Computed values

Formula & Method & Energy from the start [eV] \\
\hline
Si: silicon with 2 Pt and 2 H added, structure 838d9c & PBEsol & -0.10 \\